First-principles data

compound  space group  system  method  result
Ca2Mg2GeSi  #99  Mg-site Ni, growth conditions most conducive to defect formation  r2SCAN with HSE06 band edges  formation energy at the VBM for charge state +2 2.37 eV; formation energy at the VBM for charge state +1 1.76 eV; formation energy at the VBM for charge state 0 1.53 eV; formation energy at the VBM for charge state -1 1.60 eV; formation energy at the VBM for charge state -2 1.96 eV
α-Cu3V2O8  P-1  (010) surface, ending in half a plane of Cu over O  DFT-r2SCAN  energy of filled surface states above the top of the valence band 0.23 eV; onset of empty surface states below the bulk CB edge 0.49 eV; direction-averaged surface stress (tensile positive) -0.1 N/m